{"compound": "wurtzite-stannite Cu2MgSiS4", "method": "AMSET without the carriers' screening of phonons (r²SCAN's bands fitted to HSE06's, with spin-orbit coupling)", "AMSET electron drift mobility at T = 600 K [cm²/Vs]": 57, "AMSET-calculated power factor (PF) at 600 K, maximised over electron concentration [μW/(cm K²)]": 8.9, "thermoelectric power from AMSET for 10¹⁹ electrons/cm³ at 600 K [μV/K]": -280, "peak dimensionless figure of merit for electron carriers at 600 K with an assumed phonon thermal conductivity κ_ph": 0.31, "AMSET electron mobility along the second-best axis at 600 K [cm²/Vs]": 59, "intrinsic electron–polar-phonon scattering rate at 600 K [per ps]": 70.4}
{"compound": "ordered Mg0.2Zn0.8Te", "space_group": "I-4, #82", "system": "temperature: 600, bands: hse06, carriers: electrons, doping: 19", "method": "AMSET without the carriers' screening of phonons (r²SCAN's bands fitted to HSE06's, with spin-orbit coupling)", "AMSET electron drift mobility at T = 600 K [cm²/Vs]": 208, "AMSET electron mobility along the second-best axis at 600 K [cm²/Vs]": 207, "POP share of the total electron scattering rate at 600 K (pure crystal) [%]": 94, "intrinsic electron–polar-phonon scattering rate at 600 K [per ps]": 52.4, "electron mobility at n = 10¹⁹ cm⁻³ and 600 K (AMSET) [cm²/Vs]": 136, "σ (AMSET, n_e = 10¹⁹ cm⁻³, T = 600 K) [S/cm]": 217}
{"compound": "MgZn2S3", "space_group": "Cmc21, #36", "method": "AMSET without the carriers' screening of phonons (r²SCAN's bands fitted to HSE06's, with spin-orbit coupling)", "AMSET electron drift mobility at T = 600 K [cm²/Vs]": 60, "AMSET-calculated power factor (PF) at 600 K, maximised over electron concentration [μW/(cm K²)]": 3.2, "thermoelectric power from AMSET for 10¹⁹ electrons/cm³ at 600 K [μV/K]": -201, "peak dimensionless figure of merit for electron carriers at 600 K with an assumed phonon thermal conductivity κ_ph": 0.17, "AMSET electron mobility along the second-best axis at 600 K [cm²/Vs]": 61, "intrinsic electron–polar-phonon scattering rate at 600 K [per ps]": 114.6}
{"compound": "BaTeS3", "space_group": "Pnma, #62", "method": "AMSET without the carriers' screening of phonons (r²SCAN's bands fitted to HSE06's, with spin-orbit coupling)", "AMSET electron drift mobility at T = 600 K [cm²/Vs]": 2, "AMSET-calculated power factor (PF) at 600 K, maximised over electron concentration [μW/(cm K²)]": 2.4, "thermoelectric power from AMSET for 10¹⁹ electrons/cm³ at 600 K [μV/K]": -460, "peak dimensionless figure of merit for electron carriers at 600 K with an assumed phonon thermal conductivity κ_ph": 0.13, "AMSET electron mobility along the second-best axis at 600 K [cm²/Vs]": 2, "intrinsic electron–polar-phonon scattering rate at 600 K [per ps]": 613.7}
{"compound": "half-Heusler LiAlSi", "method": "AMSET without the carriers' screening of phonons (r²SCAN's bands fitted to HSE06's, with spin-orbit coupling)", "AMSET electron drift mobility at T = 600 K [cm²/Vs]": 240, "AMSET-calculated power factor (PF) at 600 K, maximised over electron concentration [μW/(cm K²)]": 41.4, "thermoelectric power from AMSET for 10¹⁹ electrons/cm³ at 600 K [μV/K]": -317, "peak dimensionless figure of merit for electron carriers at 600 K with an assumed phonon thermal conductivity κ_ph": 1.30, "AMSET electron mobility along the second-best axis at 600 K [cm²/Vs]": 240, "intrinsic electron–polar-phonon scattering rate at 600 K [per ps]": 20.7}
{"compound": "zinc selenide", "space_group": "P6222, #180", "method": "AMSET without the carriers' screening of phonons (r²SCAN's bands fitted to HSE06's, with spin-orbit coupling)", "AMSET electron drift mobility at T = 600 K [cm²/Vs]": 164, "AMSET-calculated power factor (PF) at 600 K, maximised over electron concentration [μW/(cm K²)]": 4.4, "thermoelectric power from AMSET for 10¹⁹ electrons/cm³ at 600 K [μV/K]": -140, "peak dimensionless figure of merit for electron carriers at 600 K with an assumed phonon thermal conductivity κ_ph": 0.21, "AMSET electron mobility along the second-best axis at 600 K [cm²/Vs]": 159, "intrinsic electron–polar-phonon scattering rate at 600 K [per ps]": 81.9}
{"compound": "Hg2ZnS3", "space_group": "Cmc21", "method": "AMSET without the carriers' screening of phonons (r²SCAN's bands fitted to HSE06's, with spin-orbit coupling)", "AMSET electron drift mobility at T = 600 K [cm²/Vs]": 117, "AMSET-calculated power factor (PF) at 600 K, maximised over electron concentration [μW/(cm K²)]": 3.1, "thermoelectric power from AMSET for 10¹⁹ electrons/cm³ at 600 K [μV/K]": -143, "peak dimensionless figure of merit for electron carriers at 600 K with an assumed phonon thermal conductivity κ_ph": 0.16, "AMSET electron mobility along the second-best axis at 600 K [cm²/Vs]": 119, "intrinsic electron–polar-phonon scattering rate at 600 K [per ps]": 103.9}
{"compound": "La3Cu3Bi4", "space_group": "I-43d", "method": "AMSET without the carriers' screening of phonons (r²SCAN's bands fitted to HSE06's, with spin-orbit coupling)", "AMSET electron drift mobility at T = 600 K [cm²/Vs]": 232, "AMSET-calculated power factor (PF) at 600 K, maximised over electron concentration [μW/(cm K²)]": 42.0, "thermoelectric power from AMSET for 10¹⁹ electrons/cm³ at 600 K [μV/K]": -248, "peak dimensionless figure of merit for electron carriers at 600 K with an assumed phonon thermal conductivity κ_ph": 1.02, "AMSET electron mobility along the second-best axis at 600 K [cm²/Vs]": 232, "intrinsic electron–polar-phonon scattering rate at 600 K [per ps]": 20.9}